1. Lu4Se3S (space group R-3m): r2SCAN meta-GGA energy above competing phases 29 meV/atom, states at Fermi level 0.34 per eV per atom
2. MgPtGe (space group Pnma, no. 62): r2SCAN meta-GGA energy above competing phases 25 meV/atom, states at Fermi level 0.35 per eV per atom